Simulation summary

| crystal | symmetry | system | theory | calculated VBM–CBM gap [eV] | experimental value |
|---|---|---|---|---|---|
| ordered In₀.₅Ga₀.₅Cl₃ | C2 | - | DD-r2SCANH | 6.69 | - |
| FrKAlAgCl6 | F-43m | - | RS-DDH | 4.91 | - |
| Y2Ga2Ge2N | I4/mmm | - | optB88-vdW | 0.00 | - |
| La2In2SeS5 | Cm | - | B1WC | 1.20 | - |
| PtIn2SnO6 | R3 | on the lattice of NiIn2SnO6 | hybrid DFT (HSE06) | 0.00 | - |
| Mg8Pt4Pd2LiZn | P2/m | - | HSE12s | 0.00 | - |
| Zn2Si2Bi3Sb | C2 | - | DFT (r2SCAN) | 0.00 | - |
| Cu2CdSnS4 | C2 | - | evGW0@r2SCAN | 0.50 | Cu2CdSnS4 (tetragonal, I-42m): band gap = 1.39 eV |